First-principles data

| formula | case | method | remark | electric quadrupole coupling constant C_Q of the O-17 nucleus [MHz] | electric field gradient asymmetry parameter |
|---|---|---|---|---|---|
| amorphous In-Ga oxide (In:Ga = 3:1) | O atom (bonded to 2 In and 1 Ga; 2.44 Å from the defect) at an O vacancy holding two H (charge 0; as two H on metals; the missing O was bonded to 1 In and 2 Ga; nearest metals Ga at 1.8 Å, In at 2.2 Å, Ga at 2.5 Å, Ga at 2.9 Å and Ga at 3.5 Å) | r2SCAN | such values missed their lab check; a learned potential made the glass | 4.49 | 0.80 |